Computed values

V3W3Al2 in No. 155; r2SCAN; V–W nearest-neighbor distance 2.44 angstrom; V–Al nearest-neighbor distance 2.71 angstrom
Ba2Pt4InGe3 in No. 115; r2SCAN; Pt–Ge nearest-neighbor distance 2.56 angstrom; Pt–In nearest-neighbor distance 2.69 angstrom; Ba–Pt nearest-neighbor distance 3.42 angstrom
NaHg2MnCl8 in No. 2; r2SCAN+U+rVV10; Mn–Cl nearest-neighbor distance 2.27 angstrom; Hg–Cl nearest-neighbor distance 2.45 angstrom; Na–Cl nearest-neighbor distance 2.74 angstrom
Cu5Ag3 in No. 123; r2SCAN; dNN(Cu–Cu) 2.46 angstrom; Cu–Ag nearest-neighbor distance 2.70 angstrom; dNN(Ag–Ag) 2.81 angstrom